At the r2SCAN meta-GGA level, Nb6WIn (space group Pm-3) shows an average QTAIM atomic volume of Nb of 16.9 Å^3, an average QTAIM atomic volume of W of 22.4 Å^3 and an average QTAIM atomic volume of In of 21.1 Å^3. According to r2SCAN meta-GGA, intermetallic La3Ni2RhPt6 (space group R-3m) (remark: metallic, and in good metals electrons carry most of the heat) has a K/G of 2.63, a speed of longitudinal sound waves of 4.23 km/s, a shear-wave speed cs of 2.13 km/s, an average speed of sound of 2.39 km/s, a Debye temp. of 270 K and a κ_min of 0.68 W/m-K. According to r2SCAN meta-GGA, CaAg3Sn3 (space group R-3) has a mean atoms-in-molecules (AIM) charge on Ca of 1.39 e, a mean atoms-in-molecules (AIM) charge on Ag of -0.30 e and a mean atoms-in-molecules (AIM) charge on Sn of -0.16 e. According to r2SCAN+rVV10 shifted to the HSE06 gap, (NH4)2SrFe(CN)6 (space group P21/c) has a direct optical absorption onset E_onset at 1 μm⁻¹ of 5.96 eV, a calculated absorption onset energy minus bandgap of 0.05 eV, a direct optical absorption onset E_onset at 10 μm⁻¹ of 6.03 eV, an α at 589 nm (direct transitions only) of 0.00 per μm and a η_max of an ideal 0.5 μm thick solar cell (direct transitions only) of 0.0 %. At the r2SCAN+rVV10 level, C18H14O (space group P-1) shows an average QTAIM atomic volume of C of 10.5 Å^3, an average QTAIM atomic volume of H of 6.8 Å^3 and an average QTAIM atomic volume of O of 18.2 Å^3. At the r2SCAN meta-GGA level, Ru3Zr3SiP2 (space group P-62m) shows a shear elastic modulus of 110 GPa, an E of 282 GPa, a Poisson's coefficient ν of 0.28, a theoretical density of 7.99 g/cm^3, a bulk modulus under hydrostatic loading of 218 GPa and a universal elastic anisotropy (AU) of 0.10. According to r2SCAN meta-GGA, GaPOSe3 (space group P1) has a calculated minimum vertical gap between the valence and conduction bands of 2.52 eV. At the r2SCAN meta-GGA level, intermetallic RbInSn (space group P4/nmm) shows a ΔHf of -0.31 eV per atom. According to r2SCAN + spin-orbit coupling, the magnesium cadmium sulfide MgCdS2 (space group Pmn21) has a spin-splitting energy ΔE (VB) of 2 meV and a SOC-induced conduction-band spin splitting of 0.00 meV. According to r2SCAN+rVV10, the cesium cobalt americium selenide CsCoAmSe3 (space group Cmcm) has a mean atoms-in-molecules (AIM) charge on Cs of 0.80 e, a mean atoms-in-molecules (AIM) charge on Co of 0.70 e, a mean atoms-in-molecules (AIM) charge on Am of 1.61 e and a mean atoms-in-molecules (AIM) charge on Se of -1.04 e. At the HSE06 hybrid DFT level, Rb2Cr2O9As2 (space group Pnma) shows a calculated band gap Eg of 3.89 eV. According to r2SCAN meta-GGA, the tantalum manganese phosphide TaMnP (space group P-62m) has a real part of the relative permittivity at 633 nm of 2.9 and an ε2 at 633 nm of 26. According to r2SCAN+rVV10 shifted to the HSE06 gap, CdAu2At4 (space group I-42m) has a refractive index at 589 nm (E ⊥ c) of 2.89 and a real part of the refractive index for E ∥ c at 589 nm of 2.87. According to HSE06 hybrid DFT, Na8Bi2Se (space group Immm) has a calculated minimum vertical gap between the valence and conduction bands of 0.35 eV and a calculated band gap with SOC of 0.00 eV. At the r2SCAN+rVV10 level, HfNa2GeTe4 (space group P2/m) shows an energy above hull (E_hull) of 22 meV/atom, a cohesive energy of 3.70 eV per atom, a theoretical density of 5.88 g/cm^3 and a ΔHf (incl. SOC) of -0.811 eV per atom. According to r2SCAN meta-GGA, Ti8Al4C3O (space group P-3m1) has a worst-axis ρ0λ of 159 ×10⁻¹⁶ Ω m².